formula, symmetry, theory, remark, energy relative to the composition-weighted average of TaPt2 and NbPt2 in their I4/mmm forms [meV per atom]
ordered Ta0.5Nb0.5Pt2, No. 65, optB88-vdW, doubtful: it includes the strain energy of another functional's geometry, 0.558